## MgZn₂S₂Se (space group Imm2, orthorhombic), at the lattice parameters of CdZn₂S₂Se
PBEsol results
average electron effective mass: 0.16 mₑ

## MoSSe (space group P6₃mc, hexagonal)
r2SCAN results
calculated minimum direct band gap: 1.687 eV

## Nb₂CuAl (space group Pmmm, orthorhombic), ε_biax = +2% in the (001) plane
PET-MAD-S 1.6 (machine-learned potential) results
elastic strain energy: 9.906 meV/atom
mean in-plane stress σ∥ (positive = tensile): 4.752 GPa

## ordered Sn₀.₄Ge₀.₆Te (space group Cm, monoclinic), ε_biax = +1.6% in the (001) plane
PBE results
longest Ge–X distance (X = first-shell neighbor): 3.424 angstrom
lattice strain Δd/d0 of the (001) planes: -2.764 %